{"compound": "Sb2SSeTe", "space_group": "C2/m", "system": "sheet, 3 layers", "method": "rVV10", "electron affinity [eV]": 5.0}
{"compound": "MgCdZn2O4", "space_group": "I-4", "system": "As substituting for O, 1 in 16", "method": "HSE06", "remark": "doubtful", "calculated widest band gap in the vicinity of the Fermi level [eV]": 0.452, "net μ_spin per cell [Bohr magnetons]": 1, "maximum local spin moment [Bohr magnetons]": 0.353}